Simulation summary

Sr4IrAu (space group P4/mmm) by PET-OMat-S (machine-learned potential) => ΔEf -0.4 eV per atom
NbMn8Ru3 (space group No. 156), neutral antisite Mn on the Ru sublattice (MnRu) (next to 12 Mn, 1 Nb and 3 Ru), 36-atom cell, μi = μi(pure element) by r2SCAN meta-GGA (remark: doubtful: the cells may be in different spin or electronic states, so their differences needn't come from the stated change) => E_form -1.2 eV
TaPt (space group No. 123) by DFT-LDA => density of states N(E) averaged over approximately EF ± 0.2 eV 0.563 states/eV per atom, mean Fermi velocity ⟨vF⟩ 6.426 10⁵ m/s
W2Mo2S5Te3 (space group No. 156), Sc-for-W substitution (ScW) (next to 6 S), on 1 of 6 sublattice sites by r2SCAN+rVV10 (remark: doubtful) => total spin moment per cell 0.212 μ_B, maximum site-projected spin moment 0.040 μ_B
TaW2Mo4 (space group Cm), (010) surface, 7.9 Å film by r2SCAN meta-GGA => E_surf 3.8 J m⁻²
B2 CoGa (space group Pm-3m) by PBEsol+DMFT => largest paramagnetic-state d-shell local moment at long times 0.213 μ_B, max. instantaneous d moment 1.370 μ_B
LaYAl2O6 (space group Imm2), neutral Al vacancy, 40-atom cell by DFT (PBEsol) => total spin moment per cell 2.999 μ_B, maximum site-projected spin moment 0.290 μ_B
La5Sn2O12 (space group No. 12), Al-for-Sn substitution (AlSn), on 1 of 4 sublattice sites by DFT (PBEsol) => density of states N(E) averaged over approximately EF ± 0.4 eV 0.837 states/eV per atom
Ca4Ag3PdZn2 (space group C2) by PET-OMat-S (machine-learned potential) => volume 24 Å³ per atom
MnFe4Pt3Ni2 (space group No. 12), Cu-for-Ni substitution (CuNi), on 1 of 6 sublattice sites by BEEF-vdW (remark: doubtful: it includes the strain energy of another functional's geometry) => substitution energy 0.3 eV
AsSe2, neutral As vacancy (VAs) in a sheet, 30-site supercell by r2SCAN+D3(BJ)-ATM => work function 5.4 eV
(11-20) BaAg2 surface (space group No. 191), 9.6 Å thin film by mBEEF => work function 2.9 eV
Sr4RhAg2, (110) film, about 13 Å thick (on the ordered crystal's own axes), with Na for the outermost Sr by DFT (PBEsol) => computed band gap Eg 0.0 eV
Au4Ag5In (space group C2/m) by r2SCAN+D3(BJ)-ATM => ΔEf -0.1 eV per atom
KV3Sb5 (space group No. 191), As-for-Sb substitution (As_Sb) (3-fold site), on 1 of 15 sublattice sites by HSE06 hybrid DFT => density of states N(E) averaged over approximately EF ± 0.4 eV 0.453 states/eV per atom
ScCo2ZnGe2 (space group No. 164) by r2SCAN meta-GGA => lattice constant a 3.973 Å, lattice constant c 6.268 Å, D_calc 7.237 g/cc, average nearest-neighbour interatomic distance 2.463 Å, minimum nearest-neighbour distance 2.377 Å
TaW6 (space group I4/mmm), (100) surface, 6.3 Å film by HSE06 hybrid DFT => work function 4.0 eV
HfWCr4 (space group No. 216), neutral Cr vacancy (VCr), 24-site supercell by r2SCAN meta-GGA => average nearest-neighbor outward relaxation at the defect site -0.049 Å, largest atomic shift in the host crystal 0.059 Å
TiVMn2S8 (space group No. 2) by rVV10 (remark: doubtful) => volume 18 Å³ per atom
(010) Cs2CdAsH surface (space group No. 11), 4.5 Å thin film by r2SCAN meta-GGA => computed band gap Eg 1.5 eV
RbSbS2 (space group No. 2) by DFT (PBEsol) => ΔEf -0.7 eV per atom
MgZn6O7 (space group Cm), neutral H interstitial, 28-atom cell by BEEF-vdW => computed largest gap near EF 1.095 eV, computed HOMO-LUMO gap 0.000 eV
Mn3Fe2Co3 (space group Pmm2) by PBEsol+SOC (remark: doubtful) => density of states N(E) averaged over approximately EF ± 0.4 eV 1.296 states/eV per atom, maximum site-projected spin moment 1.189 μ_B, largest absolute orbital contribution to an atom's magnetic moment 0.030 μ_B
Cs2GeBr6 (space group Fm-3m), (111) surface, 12.3 Å film by DFT-LDA => IP 6.2 eV
CdIn7Sn (space group Fmm2) by SevenNet-0 (machine-learned potential) => maximum zone-centre vibrational frequency of the computational cell 72.85 cm^-1, mixing energy relative to CdIn8 and CdSn8 in the I4/mmm structure -3.635 meV/atom
TiCu2Al (space group No. 225), Sn-for-Al substitution (SnAl), on 1 of 8 sublattice sites by r2SCAN meta-GGA => substitution energy 1.0 eV
CrPd14Ag (space group P4/mmm), Ni substituting for Pd (site 1 of 5), 1 in 28 by DFT (PBEsol) => density of states N(E) averaged over approximately EF ± 0.4 eV 1.383 states/eV per atom, spin polarisation near the Fermi level 11.18 %, maximum site-projected spin moment 2.742 μ_B
Mg4PdAg2Si (space group C2/m) by r2SCAN meta-GGA => computed band gap Eg 0.0 eV
AgGaSeS (space group Pc) by SevenNet-0 (machine-learned potential) => Voigt–Reuss–Hill shear modulus 15.06 GPa, Young's modulus E in the Hill approximation 41.00 GPa, maximum zone-centre vibrational frequency of the computational cell 300.1 cm^-1, mixing energy relative to AgGaS2 and AgGaSe2 in the Pna21 structure 2.923 meV/atom, Poisson's ratio (Hill) 0.361, isotropic aggregate VP 3.725 km s⁻¹
LaTi2Ir2 (space group I4/mmm), neutral Ti interstitial, 25-atom cell by optB88-vdW => density of states N(E) averaged over approximately EF ± 0.4 eV 0.815 states/eV per atom
Mg3Bi2, (0001) thin film, with a thickness of about 14 Å by DFT (PBEsol) => lattice constant a 7.514 Å, average nearest-neighbour interatomic distance 2.885 Å, vertical distance between the top and bottom atoms 14.18 Å
MgZn4O5 (space group No. 160) by DFT-LDA => ΔEf -2.0 eV per atom